Computed values

| formula | space group | case | method | minimum Na–O interatomic distance in charge state +1 [Å] | displacement of Na from the lattice site in charge state +1 [Å] | minimum Na–O interatomic distance in charge state 0 [Å] | displacement of Na from the lattice site in charge state 0 [Å] | minimum Na–O interatomic distance in charge state -1 [Å] | displacement of Na from the lattice site in charge state -1 [Å] |
|---|---|---|---|---|---|---|---|---|---|
| MgZnO₂ | Pmc2₁ | Na at the Mg position (Na_Mg), atomically ordered alloy | DD-RSH-CAM | 2.12 | 0.05 | 2.14 | 0.07 | 2.18 | 0.02 |
| ordered inverse spinel Zn₂SnO₄ | P4₁22 | Na at the Zn position (Na_Zn), lattice site of multiplicity 4 and Wyckoff letter a, bonded to 6 O, bond lengths averaging 2.12 Å | HSE06 hybrid DFT | 2.13 | 0.29 | 2.20 | 0.07 | 2.22 | 0.03 |